DFT results

RhAl$_{5}$ (space group R-3c, no. 167) by r²SCAN -> density of states within about 0.4 eV of the Fermi level 0.403 states/eV per atom
Hf$_{3}$Al$_{3}$C$_{5}$ (space group P6$_{3}$/mmc, no. 194), under biaxial strain of +2% in the (0001) plane, other dimensions fixed by PBEsol -> density of states within about 0.4 eV of the Fermi level 0.087 states/eV per atom, energy relative to the unstrained cell 15.88 meV/atom, mean in-plane stress, positive in tension 10.37 GPa
Hg8STe7 (space group Pmmm) by revPBE -> density of states within about 0.4 eV of the Fermi level 0.466 states/eV per atom
Ti$_{2}$TaNbCo$_{8}$ (space group P3m1, no. 156) by PBE+rVV10L -> density of states within about 0.4 eV of the Fermi level 1.470 states/eV per atom, spin polarisation near the Fermi level -11.81 %, largest spin moment on one atom 0.817 μB
NbW$_{3}$S$_{7}$Se (space group P3m1, no. 156), +2% uniaxial deformation along [1-100], cell otherwise fixed by GFN1-xTB (tight binding) -> density of states within about 0.4 eV of the Fermi level 0.264 states/eV per atom, energy relative to the unstrained cell 3.653 meV/atom, uniaxial stress, positive in tension 3.295 GPa
NbAl$_{12}$ (space group Im-3, no. 204) by PBEsol -> density of states within about 0.4 eV of the Fermi level 0.467 states/eV per atom
NbW$_{2}$MoSe$_{8}$ (space group P-6m2, no. 187), under biaxial strain of -4.5% in the (0001) plane by PBE+D3(BJ) -> density of states within about 0.4 eV of the Fermi level 0.273 states/eV per atom, energy relative to the unstrained cell 61.01 meV/atom, mean in-plane stress, positive in tension -11.19 GPa
Lu$_{2}$FeGa$_{8}$ (space group P4/mmm, no. 123) by BLYP -> density of states within about 0.4 eV of the Fermi level 0.468 states/eV per atom
Co$_{3}$NiSi$_{8}$ (space group Pm-3m, no. 221), uniaxial strain ∥ [110]: +1% by PBEsol -> density of states within about 0.4 eV of the Fermi level 0.294 states/eV per atom, energy relative to the unstrained cell 0.754 meV/atom, uniaxial stress, positive in tension 2.018 GPa
AuAlSb4O12 (space group P2/m), -1.6% biaxial strain in the (010) plane by PBE (remark: doubtful) -> density of states within about 0.4 eV of the Fermi level 0.101 states/eV per atom
VMn$_{3}$O$_{8}$ (space group Pmmm, no. 47) by PBEsol -> density of states within about 0.4 eV of the Fermi level 0.290 states/eV per atom, spin polarisation near the Fermi level 13.75 %, largest spin moment on one atom 2.640 μB
Fe$_{3}$CoPd$_{4}$Ni$_{4}$ (space group Pmm2, no. 25) by PBEsol -> density of states within about 0.4 eV of the Fermi level 0.845 states/eV per atom, spin polarisation near the Fermi level -59.30 %, largest spin moment on one atom 3.086 μB